DFT results

We ran DFT-r2SCAN on Sr2YNbO6 [P2_1/c, No. 14] (absolute temperature 300 K) and found that its lattice thermal conductivity within one 100 nm grain (a) is 2.2 W/(m K), its lattice thermal conductivity within one 100 nm grain (b) is 2.1 W/(m K) and its lattice thermal conductivity within one 100 nm grain (c) is 2.2 W/(m K).